Simulation summary

Q: What does r2SCAN meta-GGA give for the (110) surface of Ag2HgSiS4 in I-42m?
A: The surface energy is 0.4 J/m².

Task: estimate the r2SCAN meta-GGA result for a (101̄3)-oriented surface of Ti₅N₄ in P3̄m1, No. 164.
Answer: surface energy 1.6 J/m²

Task: estimate the r2SCAN meta-GGA result for the (211) surface of ScFe4Si2 in Pnnm.
Answer: surface energy 2.1 J/m²

Task: estimate the r2SCAN meta-GGA result for a (100)-oriented surface of Bi₃SbS₆ in P2₁/m, No. 11.
Answer: surface energy 0.1 J/m²

Task: estimate the r2SCAN meta-GGA result for a (001)-oriented surface of Sc₅ZrC₄ in C2/m, No. 12.
Answer: surface energy 1.4 J/m²

Task: estimate the r2SCAN+rVV10 result for a (221)-oriented surface of YPd₃S₄ in Pm3̄n, No. 223.
Answer: surface energy 1.0 J/m²

Task: estimate the r2SCAN meta-GGA result for the (100) surface of Hf2VFeAl2 in Amm2.
Answer: surface energy 1.8 J/m²

Task: estimate the r2SCAN+U result for the (210) surface of rock-salt CrN in Fm-3m.
Answer: surface energy 2.7 J/m²

Q: What does GGA-PBEsol give for a (0001)-oriented surface of vanadium digermanide (VGe₂) in P6₂22, No. 180?
A: The surface energy is 1.8 J/m².

Task: estimate the r2SCAN meta-GGA result for a (0001)-oriented surface of Zr₅BBi₃ in P6₃/mcm, No. 193.
Answer: surface energy 1.1 J/m²

Q: What does r2SCAN meta-GGA give for a (061)-oriented surface of Hf₂CuSi₄ in Cmcm, No. 63?
A: The surface energy is 1.7 J/m².

Task: estimate the r2SCAN meta-GGA result for a (111)-oriented surface of G-phase Zr₆Co₁₆Ge₇.
Answer: surface energy 2.0 J/m²